{"compound": "CaPt2GaSi", "space_group": "Cmme", "system": "Zn substituting for Pt (5-fold site), 1 in 12", "method": "HSE12s", "remark": "doubtful: the cells may differ in a second way, such as a distortion that only some of them made, so their differences needn't come from the stated change", "density of states within about 0.4 eV of the Fermi energy [states/eV per atom]": 0.345}
{"compound": "CoCuO3", "space_group": "R-3", "system": "(11-20) surface, 7.2 Å film", "method": "r2SCAN", "remark": "doubtful: the cell isn't fully relaxed", "magnetic moment [Bohr magnetons per atom]": 0.22}
{"compound": "Ca2MgNi4Sb3", "space_group": "P-4m2", "system": "neutral Ni-on-Sb antisite (4-fold site), 30-atom cell", "method": "r2SCAN", "average outward relaxation of the first-neighbor shell around the defect [Å]": -0.162, "maximum change in position of a host atom [Å]": 0.173}
{"compound": "SrGa4O7", "space_group": "C2/c, #15", "system": "point defect Hg(Ga) (site 1 of 2), 1 in 8", "method": "r2SCAN", "calculated widest DOS gap near the Fermi level EF [eV]": 2.282, "calculated HOMO-LUMO energy gap ΔEHL [eV]": 0.481}
{"compound": "Hf2TaS5Te", "space_group": "P3m1", "system": "Nb substituting for Hf (6-fold site), 1 in 8", "method": "HSE06+D3(BJ)", "density of states within about 0.4 eV of the Fermi energy [states/eV per atom]": 0.326}
{"compound": "ZnAl", "space_group": "P4/nmm, #129", "method": "r2SCAN", "a-axis length [Å]": 2.804, "c [Å]": 7.720, "crystal density [g cm⁻³]": 5.055, "mean nearest-neighbor separation [Å]": 2.731, "smallest interatomic separation [Å]": 2.701}
{"compound": "TiCu2Al4", "space_group": "R3m", "system": "Mo substituting for Ti, 1 in 4", "method": "r2SCAN", "density of states within about 0.4 eV of the Fermi energy [states/eV per atom]": 0.450}
{"compound": "Hf4ZrSe8Te2", "space_group": "P3m1", "system": "neutral Hf vacancy (site 2 of 4), 45-atom cell", "method": "r²SCAN+D3(BJ)", "average outward relaxation of the first-neighbor shell around the defect [Å]": 0.345, "maximum change in position of a host atom [Å]": 0.806}
{"compound": "Ca2Cu3ZnGa4", "space_group": "P-4m2, #115", "system": "neutral point defect Ga(Cu) (5-fold site), 30-atom cell", "method": "PBEsol", "density of states within about 0.4 eV of the Fermi energy [states/eV per atom]": 0.397}
{"compound": "RuP3", "space_group": "P-1, #2", "system": "(001)-oriented surface, 3.6 Å film", "method": "r2SCAN", "calculated band gap [eV]": 0.00}
{"compound": "Sc2HfZn6", "space_group": "P6/mmm", "system": "(10-10) surface, 12.9 Å film", "method": "HISS", "density of states within about 0.2 eV of the Fermi energy [states/eV per atom]": 0.640}
{"compound": "SrPd2Sb", "space_group": "Pnma, #62", "system": "(100)-oriented surface, 11.6 Å film", "method": "r2SCAN", "specific surface energy [J m-2]": 0.99}
{"compound": "Ba2AgCu", "space_group": "Pmc2_1, #26", "system": "point defect La(Ba) (next to 4 Ag and 3 Cu), 1 in 16", "method": "PBEsol", "substitution energy [eV]": 0.23}
{"compound": "MgCu5", "space_group": "C2/m, #12", "system": "(100)-oriented surface, 11.6 Å film", "method": "WC", "remark": "doubtful: it includes the strain energy of another functional's geometry", "specific surface energy [J m-2]": 2.13}
{"compound": "RuSbAs", "space_group": "P2_1/c, #14", "method": "r2SCAN", "calculated band gap [eV]": 0.36}
{"compound": "Cs2Te3", "space_group": "Immm", "system": "(100) surface, 4.4 Å film", "method": "HSEsol", "calculated band gap [eV]": 1.74}
{"compound": "MgZn3SeTe3", "space_group": "Cm", "system": "(010) surface, 10.7 Å film", "method": "r2SCAN", "specific surface energy [J m-2]": 0.28}
{"compound": "Li2Ba2ThS5", "space_group": "C2/m", "method": "HSE06", "smallest interatomic separation [Å]": 2.318}
{"compound": "Ba2SrAu", "space_group": "P4/mmm, #123", "system": "point defect Cs(Ba), 1 in 16", "method": "HSE06", "density of states within about 0.4 eV of the Fermi energy [states/eV per atom]": 0.901}
{"compound": "BaAuO2", "space_group": "R-3m, #166", "method": "WC", "remark": "doubtful: it includes the strain energy of another functional's geometry", "E_f [eV atom⁻¹]": -1.42}
{"compound": "K2MgSnTe4", "space_group": "I-42m, #121", "system": "neutral point defect V(K), 32-atom cell", "method": "HSE06", "remark": "doubtful", "net magnetic moment of the simulation cell (spin only) [Bohr magnetons]": 1}
{"compound": "MgLa3Al2", "space_group": "P4/mmm, #123", "system": "point defect Ga(Al), 1 in 8", "method": "r2SCAN", "substitution energy [eV]": -0.45}
{"compound": "MgTiN2", "space_group": "R-3m, #166", "system": "(10-10)-oriented surface, 3.5 Å film", "method": "N12-SX", "electron affinity [eV]": 2.52}
{"compound": "WPt3", "space_group": "P6_3/mmc, #194", "system": "(10-10)-oriented surface, 9.5 Å film", "method": "r²SCAN+D3(BJ)+SOC", "specific surface energy [J m-2]": 2.42}
{"compound": "Cd4HgSeTe4", "space_group": "Cm, #8", "system": "(010)-oriented surface, 6.8 Å film", "method": "HSE06", "ionization potential (IP) [eV]": 5.72}
{"compound": "VCr", "space_group": "Cmmm", "system": "(010) surface, 8.3 Å film", "method": "r2SCAN", "density of states within about 0.2 eV of the Fermi energy [states/eV per atom]": 0.900}
{"compound": "MnIr2Al4", "system": "(0001)-cut slab, about 13 Å thick (on the ordered crystal's own axes), with Ga for the outermost Al", "method": "r2SCAN", "magnetic moment [Bohr magnetons per atom]": 0.46}
{"compound": "V7W2Mo2", "space_group": "C2/m", "system": "(100) surface, 10.8 Å film", "method": "HSE06", "remark": "doubtful: it includes the strain energy of another functional's geometry", "specific surface energy [J m-2]": 3.20}
{"compound": "MgZn2-type Na2Ba", "system": "point defect W(Na) (site 1 of 2), 1 in 24", "method": "PET-OMat-S (machine-learned potential)", "substitution energy [eV]": 4.77}
{"compound": "Ti5In", "space_group": "P-62m, #189", "system": "(10-10)-oriented surface, 17.5 Å film", "method": "HSE06", "workfunction [eV]": 3.04}
{"compound": "SnGe2Si3C2", "space_group": "Cm, #8", "method": "PBEsol", "E_f [eV atom⁻¹]": 0.49}
{"compound": "CaPdZn11", "space_group": "P-1, #2", "method": "OFR2", "density of states within about 0.4 eV of the Fermi energy [states/eV per atom]": 0.326}